Calculations on the (100) face of indium bismuthide (InBi) in #129 (thickness t = 7.5 Å) with PET-OMAD-S (machine-learned potential) yield a specific surface energy of 0.4 J/m².

Calculations on the (110) surface of zinc-blende GaAs in F-43m (16.3 Å film) with SevenNet-l3i5 (machine-learned potential) yield a specific surface energy of 0.5 J/m². Experiment gives it a surface energy of 0.86 J/m² (zinc-blende, (110) face).

With LDA, we obtain for the (010) face of hafnium titanium silicide (HfTiSi₂) in #26 (thickness t = 15.4 Å) (remark: doubtful: it includes the strain energy of another functional's geometry) a specific surface energy of 2.9 J/m².

Calculations on the (11-20) surface of CdSnPAs in R3m (4.2 Å film) with PET-OMat-S (machine-learned potential) yield a specific surface energy of 0.3 J/m².

With PBEsol, we obtain for the (100) face of iridium oxide (IrO₂) in #136 (thickness t = 11.2 Å) a specific surface energy of 2.2 J/m².

With PET-OMAD-S (machine-learned potential), we obtain for theta-tantalum nitride(112̄0) in #187 (thickness t = 10.2 Å) a specific surface energy of 3.0 J/m².

With EAM (force field), we obtain for the (001) face of Ni-Cu compound NiCu₅ in #10 (thickness t = 18.7 Å) a specific surface energy of 1.5 J/m².

With r2SCAN+rVV10, we obtain for α-zirconium(112̄0) in #194 (thickness t = 8.0 Å) (remark: doubtful: it includes the strain energy of another functional's geometry) a specific surface energy of 1.9 J/m². Measurements on Zr (α (hcp), P63/mmc) find a mean surface energy of 1.9 J/m².